Simulation summary

We ran r2SCAN+U on BiCoO(PO4) (P21/c) and found that its root-mean-square displacement of phosphorus atoms along a at 298 K is 0.078 angstrom, its rms displacement of P along the b axis at 298 K is 0.066 angstrom, its 298 K rms displacement ⟨u_c²⟩^(1/2) of phosphorus atoms is 0.072 angstrom, its root-mean-square displacement of oxygen atoms along a at 298 K is 0.100 angstrom, its rms displacement of O along the b axis at 298 K is 0.093 angstrom and its 298 K rms displacement ⟨u_c²⟩^(1/2) of oxygen atoms is 0.099 angstrom.